Simulation summary

double perovskite La₂NiRuO₆ | HSE06 | E_form -2.5 eV atom⁻¹
Ba₂SnO₄ (Ama2) | HSE06 | E_form -2.3 eV atom⁻¹
LaOH (F-43m) | r2SCAN+rVV10 | E_form -2.4 eV atom⁻¹
SbAs3Se8 (Cm) | rev-vdW-DF2 | E_form -0.1 eV atom⁻¹
Ti₆CSb₂ (Fm-3m) | PBEsol | E_form -0.6 eV atom⁻¹
As₃Se₄ (R-3m), two-dimensional (2D) nanosheet, 1-layer | rev-vdW-DF2 (remark: doubtful: it includes the strain energy of another functional's geometry) | E_form 0.0 eV atom⁻¹
Au₄Ga₃Sn₃ (P3m1) | r2SCAN+SOC | E_form -0.2 eV atom⁻¹
Zr4Rh4In3Ga (Imm2) | LAK (remark: doubtful: it includes the strain energy of another functional's geometry) | E_form -0.5 eV atom⁻¹
Ba₂GeBi₂ (C2/m) | r2SCAN | E_form -0.8 eV atom⁻¹
Y₄In₂O₉ (Cm) | LDA (remark: doubtful: it includes the strain energy of another functional's geometry) | E_form -3.3 eV atom⁻¹
Ba₂Sn₂S₅O (I4/mmm) | r2SCAN | E_form -1.3 eV atom⁻¹
TiAg₃Zn₁₂ (P4/mmm) | PET-OMAD-S (machine-learned potential) | E_form -0.1 eV atom⁻¹